Computed values

Task: estimate the PBEsol result for NbLi$_2$PO$_6$ (R$\bar{3}$).
Answer: frequency of the lowest Γ-point optical mode (negative values denote imaginary frequencies) 67.65 cm-1, average high-frequency dielectric constant 5.142, orientationally averaged refractive index in the long-wavelength limit 2.268 and extraordinary minus ordinary refractive index 0.000